Calculated properties

Task: estimate the r2SCAN+rVV10 result for the (100) surface of D022 TaPd3 in I4/mmm (7.9 Å film).
Answer: electron work function 4.8 eV

Q: What does PBE+D3(BJ) give for substitutional I in trigonal tellurium (site fraction 1/27)?
A: The lattice parameter along the a axis is 4.253 Å, the c-axis length is 6.103 Å, the average distance from the dopant site to its 2 nearest neighbors is 3.146 Å and the change in cell volume per atom is -0.622 %.